DFT results

a-InGaZnO<sub>4</sub> at a low density of 4.75 g/cm³, O atom (bonded to 1 In and 2 Zn; 3.48 Å from the defect) at interstitial H (charge +1; as a hydroxyl; nearest metals In at 2.6 Å, In at 2.6 Å, In at 3.0 Å, Ga at 3.0 Å and Zn at 3.3 Å) by LAK on r2SCAN geometries (remark: such values missed their lab check; a learned potential made the glass) -> ¹⁷O NMR quadrupolar coupling parameter C_Q -3.18 MHz
low-cristobalite SiO<sub>2</sub>(101) carrying 4.9 single silanol (≡Si–OH) sites per nm², etch step (*O)3SiF + H2S(g) → (*O)2SiF(SH) + *OH (H2S breaking the Si-O back bond), 1.63 nm² surface cell by r2SCAN+rVV10 (remark: not checked against measurements) -> reactant adsorption energy (negative if bound) -0.48 eV, reaction energy from separated reactants to product 1.10 eV, net energy change from non-interacting reactants to product at the preferred site among those tested 0.35 eV
In-Ga-Zn oxide (amorphous, 1:3:6 metal atomic ratio), Ga atom (bonded to 4 O; 3.67 Å from the defect) at an O vacancy (charge +2; the missing O was bonded to 1 Ga and 3 Zn; nearest metals Zn at 2.1 Å, Zn at 2.4 Å, Ga at 2.5 Å, Ga at 2.9 Å and Zn at 3.2 Å) by LAK on r2SCAN geometries (remark: such values missed their lab check; a learned potential made the glass; the structure isn't a minimum in HSE06; includes a lasting rearrangement of the glass) -> ⁷¹Ga quadrupole coupling C_Q (eQV_zz/h) -21.1 MHz
diamond cubic elemental silicon, S<sub>Si</sub>–H<sub>i</sub> pair, spin magnetic moments of 0 and 1 μB in charge states +1 and 0, respectively by r2SCAN (remark: depends on the cell's size; such barriers missed their lab check, and real ones can be far lower) -> ΔE<sub>b</sub> for e⁻ capture (Marcus), initial charge state +1 0.00 eV
HCOOH/Mo(110) with 1.7 preadsorbed C6H5C2H5 per nm², 1.75 nm² cell, PhEt: ethylbenzene by r2SCAN+rVV10//rev-vdW-DF2 (remark: the same calculation in rev-vdW-DF2 missed its lab check on clean surfaces; the search may have missed a lower arrangement of the layer; the clean surface's cell may differ in width) -> E<sub>ads</sub> − E<sub>ads</sub>(clean surface), positive if weaker -0.02 eV
scission of surface-bound Ru(PF<sub>3</sub>)<sub>3</sub> into surface-bound Ru(PF<sub>3</sub>)<sub>2</sub> and PF<sub>3</sub> on Ru(0001) by harmonic transition-state theory on optB88-vdW//rev-vdW-DF2 (remark: the same calculation in rev-vdW-DF2 missed its lab check on barriers; an earlier saddle may be higher) -> base-10 logarithm of the forward reaction rate constant in s⁻¹ at 200 °C 8.3, base-10 logarithm of the forward reaction rate constant in s⁻¹ at 300 °C 9.0, base-10 logarithm of the forward reaction rate constant in s⁻¹ at 400 °C 9.6, log10 k<sub>b</sub> (s⁻¹ per site, unit coverages) at 300 °C 8.0
slab model of the monoclinic HfO<sub>2</sub> (110) surface (P21/c, free-standing, 8 cation layers), -3% in-plane biaxial strain, unpassivated by r2SCAN+rVV10 (remark: not checked against measurements) -> surface formation energy (mean of both faces, relative to the equally strained crystal) 2.1 J/m^2, energy relative to the unstrained bulk monoclinic (P21/c) phase 652.0 meV per cation, relative energy of the identically strained bulk counterpart (unstrained monoclinic P21/c bulk taken as zero) 72.4 meV per cation, unsigned vacuum potential jump ΔV<sub>vac</sub> between opposite faces 0.00 eV
amorphous oxide of In and Ga in the atomic ratio 1:1, In atom (bonded to 6 O at 2.13 to 2.42 Å), melt-quench model no. 3, without defects by LAK on r2SCAN geometries (remark: such values missed their lab check, which had only other elements; a learned potential made the glass) -> ¹¹⁵In nuclear quadrupole coupling constant (C_Q) 148 MHz
insertion reaction RhCl(CO)<sub>2</sub> + SiF<sub>2</sub> → Rh(SiClF<sub>2</sub>)(CO)<sub>2</sub> in the gas phase by ωB97X-D3(BJ) -> entropy of reaction at 298 K and 1 bar -164.4 J/(mol K), reaction zero-point energy change ΔE<sub>ZPE</sub> 6.5 kJ/mol
wurtzite AlN (0001) slab model (space group P63mc, 2 cation layers, no substrate), 2×2 slab model with a 33 Å² cross section, F⁻/H⁺ added to the positive/negative side, 3 per side by r2SCAN+rVV10 (remark: not checked against measurements) -> surface formation energy (mean of both faces, relative to the crystal and free HF at 0 K) 0.0 J/m^2, total energy minus the energies of bulk wurtzite (B4, P63mc) and isolated HF at 0 K -15.8 meV per cation